Computed values

Ta3W3Mo in Cm, Re substituting for W (site 1 of 3), 1 in 12 / r2SCAN+SOC (remark: doubtful: it includes the strain energy of another functional's geometry) / substitution energy -0.47 eV
Ti2GaN in P63/mmc, Nb substituting for Ti, 1 in 16 / DFT-PBEsol / substitution energy 0.94 eV
As1 Cu3 S4 in No. 121, point defect Ge_{Cu} (site 1 of 2), 1 in 12 / DFT-r2SCAN / substitution energy 1.30 eV
Fe1 Ni1 Pt2 in No. 123, point defect Co_{Fe}, 1 in 8 / MACE-MPA-0 (machine-learned potential) / substitution energy 0.53 eV
tricopper silicide (Cu3Si) in No. 59, point defect Fe_{Cu} (site 1 of 2), 1 in 24 / DFT-r2SCAN (remark: doubtful) / substitution energy 0.30 eV
PdCu3N in Pm-3m, C substituting for N, 1 in 8 / r2SCAN+rVV10 / substitution energy 0.67 eV
K2HfH6 in P-62m, Na substituting for K, 1 in 12 / r2SCAN+rVV10 (remark: doubtful: it includes the strain energy of another functional's geometry) / substitution energy 0.29 eV
AuAl in Cmcm, In substituting for Al, 1 in 12 / vdW-DF-C09 (remark: doubtful: it includes the strain energy of another functional's geometry) / substitution energy 0.60 eV
HfZrAsP in P-6m2, Se substituting for P, 1 in 8 / DFT-r2SCAN / substitution energy 0.77 eV
Al3GaSb3As in R3m, Pb substituting for Ga, 1 in 4 / PET-MAD-S 1.6+D3(BJ) (machine-learned potential) / substitution energy 1.02 eV
HfSn2PtS8 in P3m1, Br substituting for S (site 6 of 8), 1 in 24 / DFT (LDA) (remark: doubtful) / substitution energy -0.05 eV
Ga4AlP3Sb2 in Cm, Pb substituting for Ga (site 2 of 4), 1 in 12 / DFT (LDA) (remark: doubtful: it includes the strain energy of another functional's geometry) / substitution energy 1.75 eV
S6 Se4 Sn4 Ta1 in No. 156, point defect As_{S} (site 6 of 6), 1 in 18 / DFT (LDA) (remark: doubtful: it includes the strain energy of another functional's geometry) / substitution energy 1.89 eV
rock-salt SnSe in Fm-3m, Si substituting for Se, 1 in 16 / WC (remark: doubtful) / substitution energy 2.17 eV
Al1 O6 Pb2 Ta1 in No. 148, point defect Ge_{Al}, 1 in 4 / DFT-PBEsol (remark: doubtful) / substitution energy 5.47 eV
NaAgIn2Te4 in I-4, Zn substituting for Ag, 1 in 4 / DFT-HSE06 (remark: doubtful: it includes the strain energy of another functional's geometry) / substitution energy 0.53 eV
Si6 Ti1 V2 in No. 21, point defect Nb_{V}, 1 in 8 / DFT-r2SCAN / substitution energy -0.10 eV
Ca1 Ga3 Zn2 in No. 191, point defect Ni_{Zn}, 1 in 12 / DFT-HSE06 / substitution energy -0.91 eV
Ge2Si3 in I41, Ga substituting for Si (next to 1 Ge and 3 Si), 1 in 24 / DFT (LDA) (remark: doubtful: it includes the strain energy of another functional's geometry) / substitution energy 0.50 eV
ordered Mg0.25Zn0.75S0.5Te0.5 in No. 6, point defect Se_{S} (next to 1 Mg and 3 Zn), 1 in 8 / r2SCAN+SOC (remark: doubtful: it includes the strain energy of another functional's geometry) / substitution energy 0.21 eV
hcp Co, substitutional Na impurity, 1 out of 36 / DFT-PBEsol / substitution energy 3.38 eV
B1 Ir4 Mg2 Sc2 in No. 139, point defect Al_{Mg}, 1 in 8 / GAM (remark: doubtful: it includes the strain energy of another functional's geometry) / substitution energy -0.80 eV
L12 Ni3Fe, point defect Na_{Ni}, 1 in 24 / DFT-r2SCAN / substitution energy 2.90 eV
Ag7 Au4 in No. 187, point defect Cd_{Au} (11-fold site), 1 in 16 / PET-MAD-S 1.6 (machine-learned potential) / substitution energy -0.12 eV